Simulation summary

When tetragonal AlGd₃O (P4/mbm, tetragonal) is calculated with r²SCAN, the ρ_calc is 7.71 g/cm³, the ΔE vs. competing phases is 22 meV per atom, the energy of cohesion is 5.12 eV/atom and the density of states at the Fermi level is 0.37 per eV per atom.
When trigonal AlInN₂ (P3m1, trigonal) is calculated with r2SCAN+rVV10, the ρ_calc is 5.49 g/cm³, the ΔE vs. competing phases is 125 meV per atom and the energy of cohesion is 4.78 eV/atom.
When monoclinic BiY₃S₆ (P2₁, monoclinic) is calculated with r²SCAN, the ρ_calc is 4.61 g/cm³, the ΔE vs. competing phases is 24 meV per atom and the energy of cohesion is 5.13 eV/atom.
When Cs3MgF5 (P4/mmm) is calculated with r²SCAN, the ρ_calc is 4.69 g/cm³, the ΔE vs. competing phases is 9 meV per atom and the energy of cohesion is 4.13 eV/atom.